Simulation summary

Cu3Sc3SiGe2 (#189), (10-10) surface, film 11.1 angstroms in thickness; DFT-r2SCAN; N(E) within ~0.2 eV of EF: 0.271 states/eV per atom
Al3IrCa3Si2, film, in (10-10) orientation,, ≈12-Å-thick layer with the outermost Ca substituted by Mg, indices in the ordered crystal's lattice basis; DFT-r2SCAN; N(E) within ~0.2 eV of EF: 0.450 states/eV per atom
IrMn2Si (#216), (110) surface, film 4.1 angstroms in thickness; DFT (LDA); N(E) within ~0.2 eV of EF: 0.874 states/eV per atom; spin polarization ratio near the Fermi energy: -50.76 %; highest spin moment of any atom: 3.864 Bohr magnetons
GaZnMg4, film, in (110) orientation,, ~12 Å thick, outermost Ga replaced by Al; HSE12; N(E) within ~0.2 eV of EF: 0.347 states/eV per atom
Zr2TiSe6 (P-31m); vdW-DF3-opt2; N(E) within ~0.2 eV of EF: 0.169 states/eV per atom
Zr6C2O (#58), (010) surface, film 11.3 angstroms in thickness; DFT-PBEsol; N(E) within ~0.2 eV of EF: 0.911 states/eV per atom
Cu2Ag3 (#139), (110) surface, film 4.0 angstroms in thickness; DFT-r2SCAN (remark: doubtful); N(E) within ~0.2 eV of EF: 0.266 states/eV per atom
Al5Si (P-62m), (10-10) surface, 4.2 Å film; r2SCAN+rVV10 (remark: doubtful); N(E) within ~0.2 eV of EF: 0.471 states/eV per atom
SrB2C2, film, in (100) orientation,, thickness ≈ 8 Å, indexed as {110} in the underlying tetragonal cell, Al substituted for the outermost B; DFT-r2SCAN; N(E) within ~0.2 eV of EF: 0.201 states/eV per atom
Co7Mn3 (#123), (101) surface, film 9.6 angstroms in thickness; DFT-r2SCAN (remark: not the ground state; doubtful); N(E) within ~0.2 eV of EF: 0.916 states/eV per atom; spin polarization ratio near the Fermi energy: -30.82 %
mitrofanovite Pt3Te4, (11-20) surface, film 8.0 angstroms in thickness; DFT-r2SCAN; N(E) within ~0.2 eV of EF: 0.336 states/eV per atom
La5Mg6Sr, film, in (001) orientation,, thickness ≈ 8 Å, indexed as {110} in the underlying cubic cell; HISS (remark: doubtful); N(E) within ~0.2 eV of EF: 1.093 states/eV per atom
Ti3RhPt2, (110) film, about 8 Å thick ({110} on the underlying tetragonal axes), with Pd for the outermost Pt; DFT-HSE06; N(E) within ~0.2 eV of EF: 0.572 states/eV per atom; spin polarization ratio near the Fermi energy: 26.35 %; highest spin moment of any atom: 1.190 Bohr magnetons
CuNi2Ru (#160), (11-20) surface, film 5.1 angstroms in thickness; DFT-r2SCAN; N(E) within ~0.2 eV of EF: 0.954 states/eV per atom; spin polarization ratio near the Fermi energy: -25.22 %; highest spin moment of any atom: 1.435 Bohr magnetons
Ga2Zn2Au5 (#12), (100) surface, film 13.8 angstroms in thickness; HSEsol; N(E) within ~0.2 eV of EF: 0.269 states/eV per atom
Mo6W3NbTa2 (#71), (001) surface, film 20.1 angstroms in thickness; r2SCAN+SOC; N(E) within ~0.2 eV of EF: 0.554 states/eV per atom